formula; space group; system; measured; theory; net magnetic moment μ [μB/atom]
rhombohedral CoNi3; R-3m; -1.5% [0001] uniaxial strain, lateral dimensions fixed; unstrained CoNi3 (Fm-3m): saturation moment per atom 0.9 μB (extrapolated to 0 K and infinite field, magnetic induction); DFT (PBEsol); 0.9